Calculated properties

NiCu [#43] / DFT-PBEsol (remark: doubtful) / mean density of states in a window of roughly ±0.4 eV centred on EF: 0.992 states/eV per atom / electron spin polarization in an energy window around EF: -22.09 %